Calculated properties

GaNiCe (space group P-62m) was studied in r2SCAN, harmonic, where its root-mean-square displacement of Ni along one axis at 298 K by r2SCAN equals 0.097 Å.